When the gas-phase Rh(C2H4)(acac) + HBr oxidative addition yielding RhH(C2H4)(acac)Br (acac: acetylacetonate) is calculated with ωB97X-D3(BJ), the Br-H distance (broken bond, in the product) is 2.79 Å, the Br-H Mayer bond order (broken bond, in the product) is 0.02, the Rh-Br distance (new bond in the product) is 2.41 Å, the Rh-Br Mayer bond order (new bond in the product) is 0.92, the Rh-H distance (new bond in the product) is 1.48 Å and the Rh-H Mayer bond order (new bond in the product) is 0.93.